DFT results

Formula & Functional & Remark & Result \\
\hline
*BH$_{2}$Cl → *BH$_{2}$ + *Cl over Mo(110) & rev-vdW-DF2 & the saddle has no imaginary mode on a rigid slab & breaking B-Cl bond distance at the TS 2.02 Å; net adsorbate charge at the transition state from Bader analysis -0.82 e; ZPE correction to E$_{a}$,fwd -0.03 eV \\
*BH$_{2}$Cl → *BH$_{2}$ + *Cl over Ru(0001) & rev-vdW-DF2 & - & breaking B-Cl bond distance at the TS 2.41 Å; ν‡ (magnitude of the imaginary frequency, fixed slab) 144 1/cm; net adsorbate charge at the transition state from Bader analysis -0.48 e; ZPE correction to E$_{a}$,fwd -0.03 eV \\